According to DFT-HSE06, the Mg<sub>Si</sub> defect in alpha-Si<sub>3</sub>N<sub>4</sub> (Wyckoff position 6c, coordinated by 4 N at an average distance of 1.73 Å) has a d<sub>min</sub>(Mg–N), q = 0 of 1.88 Å and a Mg off-site displacement, q = 0 of 0.14 Å.